We ran WC on Mg<sub>2</sub>SSe (R3m, No. 160) and found that its calculated largest eigenvalue gap in the neighborhood of the Fermi level is 2.689 eV and its calculated occupied-unoccupied gap is 2.689 eV. We ran GGA-PBE on Ag(001) (12.0 Å film) (remark: doubtful: it includes the strain energy of another functional's geometry) and found that its surface energy per unit area is 0.7 J m⁻². When Ag (Fm-3m) is measured, the mean surface energy is 1.14 J/m² (crystal-vapor). We ran GGA-PBE on a (0001)-oriented film of AuAg<sub>3</sub> (about 9 Å thick, with Mg for the outermost Ag) and found that its calculated band-gap energy is 0.0 eV. When substitutional fluorine on the oxygen site (F<sub>O</sub>) (next to 2 Ga) in InGaO<sub>3</sub> (Cm, No. 8) (1 in 18) is calculated with SevenNet-0 (machine-learned potential), the substitutional energy is -0.4 eV. When the (11-20) surface of CdMgTe2 (P3m1) (9.3 Å film) is calculated with MACE-MPA-0+D3(BJ) (machine-learned potential), the surface energy per unit area is 0.4 J m⁻². We ran GGA-PBE on a (100)-oriented film of WMoSi<sub>4</sub> (about 8 Å thick ({001} on the underlying tetragonal axes), with Al for the outermost Si) and found that its mean nearest-neighbour distance is 2.604 angstrom, its thickness t measured between outermost atomic centres is 6.608 angstrom and its minimum distance d<sub>min</sub> from a substitution site to any atom in the rest of the slab is 2.628 angstrom. We ran r²SCAN on BaSrHfTiO<sub>6</sub> (Pmmm, No. 47) and found that its volume per atom is 13 Å³/atom. When Mn<sub>2</sub>CoNi (P4/mmm, No. 123) is calculated with MEAM (force field) (remark: doubtful: it relaxed to a cell whose proportions differ from the given one's by over 8%; without LO-TO splitting), the top zone-centre optical mode is 277 1/cm. When Mg<sub>2</sub>Zn<sub>3</sub>O<sub>5</sub> (Cm, No. 8) is calculated with GGA-PBEsol, the formation energy from the elements is -2.0 eV atom⁻¹. We ran GGA-PBE on Cd<sub>4</sub>HgS<sub>5</sub> (I-4m2, No. 119) and found that its direction-averaged hole mass m<sub>h</sub> (harmonic mean) is 0.230 mₑ, its VRH shear modulus G is 17.03 GPa, its E<sub>VRH</sub> is 46.18 GPa, its elastic constant C<sub>11</sub> is 81.88 GPa and its elastic constant C<sub>12</sub> is 31.28 GPa. We ran SevenNet-l3i5 (machine-learned potential) on YFe3 (R-3m) and found that its formation energy from the elements is -0.1 eV atom⁻¹. We ran GGA-PBE on In<sub>2</sub>PAs(110) (I-42d, No. 122) (6.4 Å film) and found that its calculated band-gap energy is 0.6 eV. We ran PET-OMat-S (machine-learned potential) on CaV<sub>2</sub>As<sub>2</sub> (P-3m1, No. 164) and found that its elastic constant C<sub>44</sub> is 44.43 GPa. We ran GGA-PBE on Co substituting for Fe in InFeO3 (R32) (1 in 8) and found that its calculated largest eigenvalue gap in the neighborhood of the Fermi level is 0.283 eV and its calculated occupied-unoccupied gap is 0.125 eV. We ran RPBE on In<sub>4</sub>GaAs<sub>5</sub>(100) (Imm2, No. 44) (8.6 Å film) and found that its ionization energy is 4.8 eV. When the (110) surface of Si2N2O (Cmc21) (4.7 Å film) is calculated with CHGNet 0.3.0 (machine-learned potential), the surface energy per unit area is 1.6 J m⁻². When substitutional antimony on the tellurium site (Sb<sub>Te</sub>) in WMoSe<sub>2</sub>Te<sub>2</sub> (P-6m2, No. 187) (25% Sb) is calculated with rev-vdW-DF2, the lattice parameter a is 3.375 angstrom, the cell length c is 13.75 angstrom, the average bond length at the dopant site (3 nearest neighbors) is 2.859 angstrom and the volume change per atom is -1.027 %. We ran SCAN on YAl<sub>3</sub>P<sub>4</sub> (Cm, No. 8) and found that its direction-averaged hole mass m<sub>h</sub> (harmonic mean) is 1.077 mₑ. We ran GGA-PBEsol on alpha-AlF<sub>3</sub> and found that its calculated largest eigenvalue gap in the neighborhood of the Fermi level is 7.785 eV and its calculated occupied-unoccupied gap is 7.785 eV. In the lab, it shows a band gap of 11.0 eV (approximate value). We ran GGA-PBE on a (111)-oriented film of TiH<sub>2</sub> (about 10 Å thick, with Cl for the outermost H) and found that its WF is 3.8 eV. When alpha-Ge<sub>3</sub>N<sub>4</sub> is calculated with HSE, the calculated largest eigenvalue gap in the neighborhood of the Fermi level is 3.347 eV and the calculated occupied-unoccupied gap is 3.347 eV. We ran LDA on Fe<sub>3</sub>CoB<sub>2</sub>(110) (Fmm2, No. 42) (8.8 Å film) and found that its spin polarisation near the Fermi level is -20.02 % and its largest on-site spin moment is 2.302 Bohr magnetons. We ran LDA on cubic CsPbBr3 (Pm-3m) and found that its average electron effective mass is 0.20 mₑ. When Sc<sub>2</sub>SnO<sub>5</sub> (Cmcm, No. 63) is calculated with GGA-PBEsol, the calculated band-gap energy is 3.5 eV. We ran r²SCAN on a neutral boron interstitial defect (B<sub>i</sub>) in half-Heusler LaPtBi (24-atom cell) and found that its maximum host-atom displacement is 0.141 angstrom. When the (11-20) surface of RhPt (R-3m) (5.4 Å film) is calculated with GGA-PBEsol, the WF is 5.2 eV. When TaNbW2Te8 (Pm) is calculated with GGA-PBEsol, the formation energy from the elements is -0.3 eV atom⁻¹. We ran GGA-PBEsol on Ag<sub>2</sub>CoSn(100) (P4/nmm, No. 129) (6.1 Å film) and found that its mean nearest-neighbour distance is 2.602 angstrom, its separation of the film's two opposite outermost atomic planes is 4.278 angstrom and its separation of the closest pair of atoms is 2.457 angstrom. When Al<sub>2</sub>PAs(100) (P-4m2, No. 115) (17.9 Å film) is calculated with LDA, the ionization energy is 5.5 eV. We ran rigid-ion Morse (force field) on SrCaTi<sub>2</sub>O<sub>6</sub> (P4/mmm, No. 123) and found that its volume per atom is 12 Å³/atom. We ran r2SCAN+rVV10 on a nanosheet of InCr<sub>3</sub>O<sub>4</sub>Cl<sub>4</sub> (Pmm2, No. 25) (1 layer) (remark: doubtful: it includes the strain energy of another functional's geometry) and found that its formation energy from the elements is -1.9 eV atom⁻¹. We ran MACE-MPA-0 (machine-learned potential) on the (11-20) surface of BaNa2S2 (P-3m1) (11.4 Å film) and found that its surface energy per unit area is 0.5 J m⁻².